1. ordered Ta0.25Nb0.75N in Pmm2, No. 25: PET-MAD-S 1.6 (machine-learned potential) lowest optical-branch frequency at the BZ center (negative for an imaginary mode) 117.4 cm^-1